Calculated properties

1. amorphous mixed oxide of indium, gallium and zinc in the atomic proportions 1:1:4, Zn atom (bonded to 5 O; 3.73 Å from the defect) at an O vacancy holding one H (charge +1; as H on metal; the missing O was bonded to 4 Zn; nearest metals Zn at 1.9 Å, Zn at 2.1 Å, Zn at 2.4 Å, Zn at 2.8 Å and Zn at 2.9 Å): LAK on r2SCAN geometries (remark: such values missed their lab check; a learned potential made the glass) ⁶⁷Zn NQCC (C_Q) -14.3 MHz
2. a-InGaZnO4 at a low density of 5.24 g/cm³, Zn atom (with a share of the trapped electrons; neighbours O at 1.95, 1.99 and 2.03 Å; nearest metal Ga at 2.47 Å; 1.5 Å from the defect) at an O vacancy holding one H (charge -1; as H on metal; the missing O was bonded to 2 Ga and 1 Zn; nearest metals Zn at 1.5 Å, Ga at 1.7 Å, Ga at 2.1 Å, In at 3.3 Å and In at 3.8 Å): LAK on r2SCAN geometries (remark: such values missed their lab check; a learned potential made the glass; metals trap two of the electrons, and in HSE06 such forms are almost never as stable as charge +1) ⁶⁷Zn NQCC (C_Q) 9.1 MHz, asymmetry parameter η of the electric field gradient tensor 0.70
3. amorphous mixed oxide of indium, gallium and zinc in the atomic proportions 1:1:2, Zn atom (bonded to 3 O and 1 H; to 4 O without the defect; 1.72 Å from the defect) at interstitial H (charge -1; as H on metal; nearest metals Zn at 1.7 Å, Zn at 1.7 Å, Zn at 2.7 Å, In at 2.9 Å and Zn at 3.0 Å): LAK on r2SCAN geometries (remark: such values missed their lab check; a learned potential made the glass; usually not the lowest form at this charge; the sign means little, as η is near 1) ⁶⁷Zn NQCC (C_Q) -16.2 MHz
4. amorphous mixed oxide of indium, gallium and zinc in the atomic proportions 5:1:6, Zn atom (bonded to 4 O; 3.44 Å from the defect) at interstitial H (charge -1; as H on metal; nearest metals Zn at 1.7 Å, In at 2.0 Å, In at 2.8 Å, In at 3.0 Å and Zn at 3.1 Å): LAK on r2SCAN geometries (remark: such values missed their lab check; a learned potential made the glass; usually not the lowest form at this charge) ⁶⁷Zn NQCC (C_Q) 17.2 MHz
5. amorphous mixed oxide of indium, gallium and zinc in the atomic proportions 1:3:6, Zn atom (bonded to 5 O; 3.02 Å from the defect) at an O vacancy holding one H (charge -1; as H on metal; the missing O was bonded to 1 In, 2 Ga and 1 Zn; nearest metals Ga at 1.7 Å, Ga at 1.7 Å, Zn at 1.9 Å, In at 2.6 Å and Ga at 3.2 Å): HSE06 on r2SCAN geometries (remark: such values missed their lab check; a learned potential made the glass; metals trap two of the electrons, and in HSE06 such forms are almost never as stable as charge +1) ⁶⁷Zn NQCC (C_Q) 23.8 MHz
6. amorphous indium zinc oxide with an atomic In:Zn ratio of 1:3, Zn atom (bonded to 4 O; 3.31 Å from the defect) at interstitial H (charge -1; as H on metal; nearest metals Zn at 1.7 Å, Zn at 1.7 Å, Zn at 2.9 Å, In at 2.9 Å and Zn at 3.1 Å): LAK on r2SCAN geometries (remark: such values missed their lab check; a learned potential made the glass; usually not the lowest form at this charge) ⁶⁷Zn NQCC (C_Q) 19.3 MHz
7. amorphous gallium zinc oxide with an atomic Ga:Zn ratio of 1:5, Zn atom (bonded to 4 O at 1.91 to 2.12 Å), defect-free, melt-quenched sample 2: r²SCAN (remark: such values missed their lab check; a learned potential made the glass) ⁶⁷Zn NQCC (C_Q) -23.4 MHz, asymmetry parameter η of the electric field gradient tensor 0.83
8. amorphous In-Zn oxide (In:Zn = 1:2), Zn atom (bonded to 4 O; 3.51 Å from the defect) at an O vacancy (charge 0; the missing O was bonded to 2 In and 2 Zn; nearest metals Zn at 1.7 Å, In at 1.8 Å, In at 2.1 Å, Zn at 2.9 Å and Zn at 3.5 Å): HSE06 on r2SCAN geometries (remark: such values missed their lab check; a learned potential made the glass; it may ionize in a larger cell) ⁶⁷Zn NQCC (C_Q) -13.1 MHz